HSE06 run on orthorhombic Ni-Li-Cu compound Ni7LiCu4 (Pmm2, No. 25) finished: density of states within about 0.4 eV of the Fermi energy = 0.308 states/eV per atom, spin polarization near EF = -26.54 %, largest atomic spin magnetic moment = 0.890 μ_B